[r2SCAN+rVV10] non-defect Zn-O bond near the interface of a-InGaZn₄O₇ covered by a-HfO₂, 1.9 Å into the amorphous InGaZn4O7 from interface 2, total charge 0, reaction: among the atoms of Zn-O + HF, a step that breaks Zn-O, Zn-F, O-Hf, Hf-O and O-H and forms Zn-F, O-Hf, O-H and Hf-O (remark: one path at one site in one model; a more direct path may be much lower; may include a change elsewhere in the stack; an end point may not be fully relaxed; not checked against measurements): ETS − E(site⁰) − E(HF, gas) = -0.20 eV
[PBEsol on r2SCAN geometries] NiSi (No. 62), dissolved Li, chemical potentials bounded by the elemental phases or spontaneous vacancy formation, competing compounds not considered (remark: the same calculation in r2SCAN missed its lab check): Q (V_Si mechanism, equilibrium, Ni-rich, from the most stable site) = 2.16 eV, Q (V_Si mechanism, equilibrium, Si-rich, from the most stable site) = 3.50 eV
[DFT (LDA)] an α-In2Se3-type monolayer of Ga2S3, at +4% biaxial strain, relaxed from a polar start, fourfold metal below and sixfold above (remark: not checked against measurements): valence-band maximum (VBM) vs. vacuum above the slab = -7.161 eV, conduction band minimum relative to the top vacuum level = -5.793 eV
[PBE0-D3(BJ)/SMD//B3LYP-D4] In-O bond breaking by H₃PO₄(aq) in In₂O₃ modeled as an In(OH)₂(H₂O)-OIn(OH)₂(H₂O) cluster, plus 3 explicit H2O, etchant conc. 1 M, route beginning with attachment of the incoming group to the metal (remark: this method missed its lab check; the change with temperature is unreliable; the metal has fewer neighbors than in many solids, so may react far more easily than its film; the metal may hold too few waters; ωB97M-V's barriers on metals are below measured ones; forms with a further bridge, which can be much lower, were left out): base-10 logarithm of the per-bond Eyring rate in s⁻¹ at 80 °C and an etchant concentration of 1 mol L⁻¹ = 8.6, base-10 logarithm of the per-bond Eyring rate in s⁻¹ at 160 °C and an etchant concentration of 1 mol L⁻¹ = 9.3
[RPBE-D3//r2SCAN+rVV10] Co(acac)2 on a hydroxylated α-Al₂O₃(0001) slab with 15.3 nm⁻² bridging OH, not dissociated, surface concentration 0.73E14 cm-2 (remark: not checked against measurements): adsorption energy (negative if bound) = -1.72 eV
[DFT (r2SCAN)] GaAs (No. 216), interstitial Ni at the As core of the 30° Shockley partial, Burgers vector 1/6⟨112⟩, line along ⟨110⟩, glide plane (111), core structure: glide set, with its core atoms paired along the line, one defect per 16.0 Å of line (remark: this method missed its lab check in Si; includes the potential of a charged line, which depends on the cell): segregation energy from the bulk (charge state 0) to the dislocation core (charge state -1), Fermi level at mid-gap, sign chosen so that positive means attraction = 0.90 eV
[LAK on r2SCAN geometries] amorphous In-Ga-Zn-O (In:Ga:Zn = 3:2:1), In atom (neighbours O at 2.08, 2.16, 2.20, 2.25, 2.26 and 2.30 Å; nearest metal In at 3.09 Å; 4.39 Å from the defect) at an O vacancy holding two H (charge +1; as H2; the missing O was bonded to 2 In, 1 Ga and 1 Zn; nearest metals Ga at 2.0 Å, Zn at 2.6 Å, In at 2.8 Å, In at 3.1 Å and In at 3.6 Å) (remark: a learned potential made the glass; it may ionize in a larger cell; this form is never the stable one in HSE06): s-channel spin population in the atom's projector augmented-wave sphere = 0.002 electrons, p-electron spin moment of the atom within its PAW sphere = 0.000 electrons, l = 2 spin population in the atom's PAW augmentation sphere = 0.000 electrons
[r2SCAN+rVV10] t-Hf₀.₅Zr₀.₅O₂:Lu (P42/nmc) with 6.25% Lu on the cation sublattice and 1.56% charge-compensating V_O on the O sublattice, lattice-matched to the polar phase's (001) plane under -2% biaxial strain, own minimum-energy orientation, cation disorder from a single Hf₁₅Zr₁₅Lu₂O₆₃ SQS: mean Born effective charge on Lu atoms = 3.95 e, mean Born effective charge on Hf atoms = 5.29 e, mean Born effective charge on Zr atoms = 5.41 e, mean Born effective charge on O atoms = -2.67 e
[rev-vdW-DF2//r2SCAN+rVV10] α-AlF3(01-12) with one added AlF3 unit, reaction Al* + 3 F* + 2 HCOOH(g) → AlF(HCOO)2(g) + 2 HF(g) at the added Al atom (originally bonded to 5 F), 1.92 nm² cell (remark: r2SCAN+rVV10 missed its lab check on which materials etch): overall reaction energy per removed atom = 2.77 eV
[RPBE//rev-vdW-DF2] reaction Ti(N(CH3)2)(NH3)* → Ti(N(CH3)2)* + NH3* on N/Ti-terminated TiN(100) (remark: this method puts whole depositions too far uphill): reaction energy with each species adsorbed separately = 0.42 eV
[DFT (r2SCAN)] Ge-doped SnO₂ (P42/mnm, 2.08% of Sn sites substituted, 5.7×10²⁰ cm⁻³), without spin-orbit coupling, periodic arrangement of neutral dopant atoms, undoped bulk r2SCAN cell dimensions (remark: the same calculation in HSE06 missed its lab check): calculated shift in bandgap energy from the undoped to the doped crystal (host-like band edges) = -0.070 eV
[r2SCAN+rVV10] perovskite SrTiO3 with 1 Mg for Ti and 2 Ta for Ti in 4 formula units, lowest arrangement found, stress-free, space group P-1 (remark: not checked against measurements; its symmetry isn't settled): average distance from Sr to its bonded neighbors = 2.741 Å, shortest Sr–ligand distance = 2.567 Å, effective coordination number of Sr = 10.6, maximum displacement d_max of Sr from its ideal site = 0.09 Å, average distance from Ta to its bonded neighbors = 1.979 Å, shortest Ta–ligand distance = 1.934 Å
[DFT (r2SCAN)] ordered Ge₀.₂₅Si₀.₇₅ (No. 115), substitutional cobalt on the silicon site (Co_Si), chemically ordered alloy, 1c position with a first shell of 4 Si at a mean radius of 2.36 Å: number of unpaired spins in charge state +1 = 0.0, number of unpaired spins in charge state 0 = 1, on-site magnetic moment of Co in the 0 charge state, integrated over the PAW sphere = 0.70 μ_B
[CCSD(T)//ωB97X-D3(BJ)] metathesis reaction BF₃ + AlCl₃ → BClF₂ + AlCl₂F in the gas phase (remark: not checked against measurements): H(products) − H(reactants) at 298 K = 40.5 kJ mol⁻¹
[RPBE on rescaled r2SCAN geometries] Al3Ti (I4/mmm), free-standing 0.23 nm thick (112) film, D022 structure, 1 atomic layer (remark: not checked against measurements): E − E_bulk per atom at 0 K = 1.210 eV atom⁻¹, excess energy normalized by the nominal surface area at 0 K = 1.38 J/m²
[DFT (r2SCAN)] L12 Cu₃Au (No. 221) (remark: not checked against measurements): ρ₀ × λ, isotropic constant electron mean free path = 9.21 ×10⁻¹⁶ Ω m²
[PBEsol on HSE06 geometries] monoclinic HfO2 (P21/c), W on Hf's site, charge +1, spin 1/2, about C1 symmetry, nucleus: Hf with 7 O at 2.04 to 2.28 Å, 3.41 Å from the atom with the most spin (remark: hardly checked against measurements for such a metal; the isotropic part lacks core polarization): ¹⁷⁷Hf isotropic hyperfine parameter a_iso = 7.20 MHz, axial part (A∥ − A_iso)/2 of the ¹⁷⁷Hf hyperfine tensor = 0.78 MHz
[hybrid DFT (HSE06)] baddeleyite-type (P21/c) ZrO₂ with 12.5% V substitution and 3.12% charge-compensating vacancies, both as a share of cation sites, fully relaxed Zr₂₇V₄O₆₄ supercell, one special quasi-random structure: mean static k value at fixed strain = 21.7, minimum principal value of the static relative permittivity tensor at fixed strain = 17.8, middle principal static relative permittivity at fixed strain = 22.6, ε_max^S (static, largest principal value) = 24.7
[hybrid DFT (HSE06)] substitutional nitrogen impurity (N_O) in amorphous In-Ga-Zn-O of composition In:Ga:Zn = 2:1:2, fourfold O site in the pristine host with Zn at 2.01 Å and In at 2.08, 2.19 and 2.24 Å, EF = EC, ½N₂ and ½O₂ as references (remark: a learned potential made the glass; not checked against measurements, and a related check on crystals missed; one site in one model): formation energy at charge +1 = 5.08 eV, formation energy at charge -1 = 3.74 eV
[B2GP-PLYP-D3(BJ)//ωB97X-D3(BJ)] gas-phase ion-pair process e⁻ + SbO₂(OH) → SbO₂⁺ + OH⁻ + e⁻ (remark: not checked against measurements; a ground state's spin is unsure): thermochemical threshold at 0 K = 11.41 eV
[r2SCAN ΔSCF] B1 MgO, substitutional hafnium on the magnesium site (Hf_Mg), charge +2, atom: Mg with 6 O at 2.04 to 2.17 Å, 3.1 Å from the defect (remark: such values missed their lab check, which had only other elements; the frozen core may make Mg's shifts 10 to 20% too large): Mg 2p binding energy shift with respect to the pristine bulk = 0.90 eV, initial-state term of ΔEB(Mg 2p) (defective minus perfect crystal) = 0.92 eV, ΔEB(Mg 2p) due to final-state effects (vs. the pristine host) = -0.02 eV
[hybrid DFT (HSE06)] Te on Se's site in free-standing monolayer 1T-PtSe2 (remark: a hybrid suits the metal reservoir poorly; a lower bound, as the guest's own compounds aren't counted; not checked against measurements): formation energy of the neutral defect (Pt-rich, Te from solid Te) = -0.64 eV, formation energy of the neutral defect (Se-rich, Te from solid Te) = 0.14 eV
[RPBE//rev-vdW-DF2] the reaction SiBrI3* → SiBrI2* + I* on Si-terminated TaSi2(10-12) (remark: the reactant is unbound in this method, so this means little): barrier height from the adsorbed reactant to the transition state = 0.14 eV
[r2SCAN+rVV10] polar Pca2₁ Hf₀.₅Zr₀.₅O₂ containing Sc on 12.5% of cation sites together with compensating O-site vacancies on 3.12% of O sites, film orientation (111), biaxial strain +2%, alloy model: one Hf₁₄Zr₁₄Sc₄O₆₂ SQS, domain state: single, tensor axes: 1 = long axis, 3 = P direction from the fluorite reference (remark: the polar phase is strongly distorted; functionals disagree widely): clamped-ion e33 = 0.45 C/m2, e33^int = -0.68 C/m2